Simulation summary

Q: What does BEEF-vdW give for a (001)-oriented film of MnNi₂ (~11 Å thick ({100} of the parent cubic lattice), outermost Mn replaced by Fe)?
A: The work function Φ is 4.93 eV.

Q: What does rev-vdW-DF2 give for Ti₃Ir (110) (#225) (t_film = 8.8 Å)?
A: The work function Φ is 4.38 eV.